formula; symmetry; system; experiment; functional; remark; average electron effective mass [m₀]
Cu2InAlO4; P2/m; at 1.5 GPa; -; DFT-LDA; -; 0.57
CaF6LuRb; P-6; -; -; TM; -; 0.53
BaIO6Rh; P312; -; -; TASK; -; 1.27
CdSiP2; I-42d; +1.5% biaxial strain in the (001) plane, other dimensions held; -; r2SCAN meta-GGA; -; 0.35
AgCl6FrGaK; F-43m; -; -; SCAN; -; 0.29
BaLi2GeSSe3; P1; -; -; r2SCAN meta-GGA; -; 0.41
Ba2Si3O8; P21; -1.5% biaxial strain in the (001) plane; -; TASK; -; 0.50
Cl4H2Si2; P2_1/c; +0.5% uniaxial strain along [001]; -; rVV10; doubtful; 1.78
trigonal Se; P3121; +1.5% shear strain between [11-20] and [0001]; -; HSE06+D3; -; 0.35
CdS; R3m; -; CdS (phase not stated): electron mass = 0.21 m_e (weighted average over directions); DFT (PBEsol); -; 0.12
F6FeK; R-3; -; -; DFT (PBEsol); doubtful; 5.51
C14H16Cl2N2O6; P-1; at 8 GPa; -; r2SCAN+D3(BJ); doubtful; 3.93